formula, symmetry, case, functional, calculated bandgap energy [eV]
CuNCO, P21/m, -1.5% (001) biaxial strain, TPSSh, 3.86